Calculated properties

DFT (PBEsol) predicts that a neutral Hf monovacancy in TaHfSi2 (R-3m) (28-atom cell, from the pure elements) has an energy of formation of 2.42 eV.
PET-MAD-S 1.6 (machine-learned potential) predicts that a substitutional Nb impurity at the Ti site in Al2TiHf3C2 (P3m1) (1 in 4) has a substitution energy of 0.20 eV.
DFT (r2SCAN) predicts that the Ag2Mg (001) surface (Immm) (8.8 Å film) has a D(E) averaged from about 0.2 eV below to about 0.2 eV above EF of 0.280 states/eV per atom.
WC gives the alpha-chromium (111) surface (6.5 Å film) a D(E) averaged from about 0.2 eV below to about 0.2 eV above EF of 1.322 states/eV per atom.
MACE-MPA-0 (machine-learned potential) predicts that Ge5C3 (P-43m) has a bulk elastic modulus of 178 GPa.
DFT-LDA predicts that the rock salt titanium nitride (001) surface (8.5 Å film) has a surface energy of 1.82 J/m2.
DFT (r2SCAN) predicts that a neutral He interstitial in InGa4N5 (I-4) (30-atom cell) has a maximum host-atom displacement Δr_max of 0.046 Å.
DFT-LDA predicts that a sheet of 3R-MoS2 (R3m) (1 layer) has a calculated band gap of 1.87 eV.
DFT (r2SCAN) predicts that the ZrHf3CN (010) surface (Amm2) (7.5 Å film) (remark: doubtful: it includes the strain energy of another functional's geometry) has a surface energy of 2.28 J/m2.
DFT (PBEsol) gives Ge3CSi4O16 (C2) an effective mass of electrons of 0.68 m0.
DFT (PBEsol) gives the B4N3P (010) surface (Cm) (3.9 Å film) a surface energy of 1.95 J/m2.
LDA+U predicts that NiClI (R3m) has a largest local magnetic moment (spin contribution) of 1.471 Bohr magnetons.
DFT (PBEsol) predicts that Zn substituting for Al (next to 6 Al, 2 Ni and 3 Pt) in PtNiAl3 (Cm) (under -0.5% of biaxial strain in the (11-20) plane, 1 in 18) has a D(E) averaged from about 0.4 eV below to about 0.4 eV above EF of 0.254 states/eV per atom.
DFT-LDA gives α-TiNI (Pmmn) an enthalpy of formation of -1.63 eV/atom.
DFT (PBE) predicts that a substitutional As impurity at the S site (site 4 of 4) in SrB4S7 (Pmn21) (7.14% As) has a calculated widest DOS gap near the Fermi level EF of 1.246 eV and a calculated energy of the lowest unoccupied state relative to the highest occupied state of 0.612 eV.
PET-MAD-S 1.6 (machine-learned potential) predicts that the ZnPdSc (100) surface (Cmcm) (6.4 Å film) has a surface energy of 1.60 J/m2.
PET-MAD-S 1.6 (machine-learned potential) gives AlGaB2N4 (P3m1) a Hill shear modulus of 140.5 GPa, an E_VRH of 357.8 GPa, an elastic stiffness constant C11 of 427.1 GPa, an elastic stiffness constant C12 of 176.7 GPa, an elastic stiffness constant C13 of 119.4 GPa and an elastic stiffness constant C33 of 712.7 GPa.
PET-OMat-S (machine-learned potential) gives the GeSi2N4 (010) surface (P21/m) (4.4 Å film) a surface energy of 2.51 J/m2.
DFT (PBE) gives AgAu3As4O12 (C2) a mean Ag–neighbor distance (2 nearest neighbors) of 2.217 Å and a mean Au–neighbor distance (2 nearest neighbors) of 2.021 Å.
DFT (PBEsol) predicts that the neutral Li interstitial in AlScY2O6 (P-6m2) (30-atom cell) (remark: doubtful) has a total magnetization of the cell of 0.940 Bohr magnetons.
PET-OMAD-S (machine-learned potential) predicts that the NiAs-type zirconium monotelluride (11-20) surface (7.5 Å film) has a surface energy of 0.94 J/m2.
DFT (r2SCAN) gives Ru5Rh2 (C2/m) a calculated band gap of 0.00 eV.
DFT (PBE) gives the neutral Cu interstitial in cubic perovskite cesium cadmium fluoride (40-atom cell, from the pure elements) an energy of formation of 3.88 eV.
HSE06@PBE predicts that the lutetium oxyfluoride (0001) surface (R-3m) (6.2 Å film) has an electron affinity (EA) of 1.78 eV.